First-principles data

Crystal	Space group	System	Theory	Average DOS within approximately ±0.4 eV of the Fermi level [states/eV per atom]
Ba₂Ag₄InSn₃	P4̄m2	-	BEEF-vdW	0.521
Bi2Pd	Fm-3m	neutral Bi vacancy, 24-atom cell	SCAN	0.443